Computed values

crystal; space group; system; theory; remark; migration barrier for diffusion along [010] (without zero-point energy) [eV]; migration barrier for diffusion along [010] (with zero-point energy from r2SCAN) [eV]
RhSi; Pnma; O migration by the interstitial mechanism; r2SCAN+rVV10 on rescaled r2SCAN geometries; not checked against measurements; 0.13; 0.10
TiSi; Pnma; F migration by the interstitial mechanism; PBEsol on rescaled r2SCAN geometries; not checked against measurements; 0.84; 0.83
Ni1 Si1; Pnma, orthorhombic; S diffusing interstitially, in its equilibrium configuration S kicks out a host Ni atom and occupies its site; RPBE on rescaled r2SCAN geometries; "not checked against measurements; the small cell strains the saddle, raising its energy; an unconverged hop may be higher; a lower path may have been missed"; 1.19; 1.19
IrSi; Pnma; H migration by the interstitial mechanism; r2SCAN+rVV10 on rescaled r2SCAN geometries; not checked against measurements; 0.41; 0.42
Ni2 Si1; Pnma, orthorhombic; F diffusing interstitially; PBEsol on rescaled r2SCAN geometries; not checked against measurements; 0.34; 0.33